| compound | space group | system | theory | remark | ²⁷Al Fermi contact coupling A_iso [MHz] | ²⁷Al dipolar hyperfine coupling b (A∥ = a_iso + 2b) [MHz] |
|---|---|---|---|---|---|---|
| corundum (Al₂O₃) | - | point defect Nb_Al, charge +1, spin 1/2, about C1 symmetry, nucleus: Al with 6 O at 1.84 to 1.99 Å, 3.54 Å from the atom with the most spin | PBEsol on HSE06 geometries | the isotropic part lacks core polarization | 26.1 | 1.74 |
| wurtzite AlN | P6₃mc | point defect Mo_Al, charge 0, spin 1/2, about Cs symmetry, nucleus: Al with 4 N at 1.86 to 1.90 Å, 3.23 Å from the atom with the most spin, mean of 2 alike | r²SCAN on HSE06 geometries | the ground state is unsure; the isotropic part lacks core polarization | 7.62 | 1.18 |